Calculated properties

PBEsol on HSE06 geometries run on 4H-SiC [P63mc], B on Si's site next to O on C's site, 4H polytype, charge 0, spin 1/2, on the hexagonal site of C and the quasi-cubic site of Si, about Cs symmetry finished: net unpaired spin on all boron atoms combined = 0.20 electrons, net unpaired spin on all carbon atoms combined = 0.24 electrons, net unpaired spin on all oxygen atoms combined = 0.03 electrons, net unpaired spin on all silicon atoms combined = 0.53 electrons
HSE06 (relaxed in HSE06) run on self-trapped holes (a peroxide at charge +2) in amorphous In-Ga-Zn oxide (In:Ga:Zn = 3:1:2), on atoms within a few Å of an O site at the top of the valence band, originally bonded to Zn at 1.86 Å, Zn at 1.92 Å, Zn at 1.96 Å, Fermi level at the conduction band minimum, against the perfect film (remark: a learned potential made the glass; not checked against measurements, and a related check on crystals missed; one site in one model) finished: E_f (q = +2) = 2.62 eV, E_f (q = +1) = 1.49 eV
ωB97X-D3(BJ) run on gaseous NiCl2(PH3)⁺, doublet, cation of: dichloro(phosphine)nickel finished: zero-point vibrational energy (ZPVE) = 0.865 eV, lowest harmonic vibrational wavenumber = 40 1/cm, harmonic wavenumber of the highest-frequency mode = 2593 1/cm
ωB97M-V//ωB97X-D3(BJ) run on gaseous LaCp3, name: tris(cyclopentadienyl)lanthanum (remark: not checked against measurements) finished: adiabatic ionization energy = 7.48 eV, vertical electron affinity = 0.16 eV, adiabatic electron affinity E_ea = 0.37 eV, VDE (anion) = 0.29 eV
optB88-vdW//rev-vdW-DF2 run on reaction Mo(N(CH3)2)4* + H* → Mo(N(CH3)2)3* + HN(CH3)2* on Mo(321) (remark: this method puts whole depositions too far uphill) finished: ΔE_rxn (species adsorbed separately) = -0.99 eV
PBE0-D3(BJ)//ωB97X-D3(BJ) run on gas-phase ion-pair dissociation e⁻ + InF2I → InF2⁺ + I⁻ + e⁻ (remark: not checked against measurements) finished: thermodynamic threshold (T = 0 K) = 8.64 eV
RPBE run on a single Cu adatom at a B step (with a triangular microfacet), with Mg in every second site of its edge, of Cu(111) (remark: the adatom is metastable, as it's lower once it enters or rearranges the surface; the added element's arrangement is assumed) finished: adsorption energy difference between the foot of the step and the terrace (step minus terrace, negative if the step is favored) = -0.464 eV
r2SCAN+rVV10 run on HBr-treated amorphous InGaZnO4 (bare before treatment, 6.0 HBr/nm² adsorbed), removal of one surface atom as InBr3(g), 1.16 nm² slab cell (remark: not checked against measurements; a rebuilt layer, which a real surface needn't reach; an upper bound; one patch of a glass that a learned potential made) finished: removal energy at the easiest site found, with any ligands taken from the surface = 3.60 eV
HSE06 ΔSCF on r2SCAN geometries run on non-crystalline In-Zn oxide of metal composition In:Zn = 1:5, Zn atom (neighbours O at 1.96, 2.00 and 2.01 Å; H at 1.70 Å; nearest metal Zn at 2.87 Å; 1.7 Å from the defect) at an O vacancy holding one H (charge +1; as H on metal; the missing O was bonded to 1 In and 4 Zn; nearest metals Zn at 1.8 Å, Zn at 2.2 Å, In at 2.2 Å, Zn at 2.6 Å and Zn at 2.7 Å) (remark: not checked against measurements; a learned potential made the glass; without the cell's charged background, about 0.2 eV higher per unit of positive charge) finished: Zn 2p BE shift vs. mean Zn BE of the defect-free film = 0.28 eV
DFT (r2SCAN) run on B substituting for Si at the coincidence interface of Si-terminated NiSi2(111) with Ti-terminated TiN(111), 1 solute per 0.88 nm², 7:12 surface unit cell match, twist angle 10.9°, TiN strain -2.8% and -2.8% (remark: not checked against measurements; an idealized interface, with no sites tried inside the TiN) finished: E_seg at the most stable segregation site, relative to a substitutional site in bulk NiSi2 (negative if bound) = -0.86 eV
hybrid DFT (HSE06) run on tetragonal P42/nmc ZrO2 with Te substituting 3.12% of the cations, no applied stress, one SQS realization with cell contents Zr31TeO64 (remark: not checked against measurements) finished: calculated E_g (counting any defect levels) = 4.5 eV
transition-state theory on optB88-vdW//r2SCAN+rVV10 run on amorphous Al2O3 with 7.2 OH per nm², reaction [C4H9O3P]H* + MoO2Cl2 → [C4H9O3P]MoOCl2(OH)* at a full inhibitor layer of butylphosphonic acid (bound by BuPO3H2 + OH* → PC4H10O3* + H2O; 5.4 per nm²), 1.11 nm² cell, gas at 10 Pa (remark: not checked against measurements; an unconfirmed saddle; one patch of a glass that a learned potential made; the product can fall back, so it assumes a further step that takes 1 s; the reference layer relaxed to a lower form; the slab has a lower form; with estimated vibrations) finished: log10 of net reaction events per site per second at 250 °C, disregarding competing reactions = -13.1, log10 of net reaction events per site per second at 400 °C, disregarding competing reactions = -13.2, log10 of net reaction events per site per second at 550 °C, disregarding competing reactions = -13.2
DFT-PBEsol run on TiO2/SiO2 superlattice (rutile phase, (001) stacking), 2 and 2 cation planes in turn, stress-free, space group P21, the ideal rutile cell's axes a ≤ b (remark: not checked against measurements) finished: cell length a = 4.371 Å, b-axis lattice constant = 4.372 Å, unit-cell dimension c = 2.846 Å, V/f.u. = 27.20 Å³
PBE0-D3(BJ)//ωB97X-D3(BJ) run on the gas-phase ion-pair formation e⁻ + AlCl3(OH2) → AlCl3⁻ + H2O⁺ + e⁻ (remark: not checked against measurements) finished: thermodynamic threshold (T = 0 K) = 12.06 eV
DFT-PBEsol run on AlB2-type TaB2 [P6/mmm] finished: a-axis length = 3.0865 Å, cell length c = 3.2809 Å; vs experimental value: a = 3.085 Å (hexagonal)
PBE0-D3(BJ) on r2SCAN+rVV10 geometries run on amorphous BN with sp² bonding, reaction B-N + NH3 → B-NH2 + H-N of one molecule with one B-N bond, one site selected for a low-lying transition state and product, d(B–N) = 1.51 Å, ∠B–N–B = 105° and 135° involving this bond, attacked B with 3 N neighbors, leaving N with 3 B (remark: the glass is a bond-switching model; the highest of 2 saddles) finished: calculated electronic gap of the cell at k = 0 in the transition state (TS) = 4.34 eV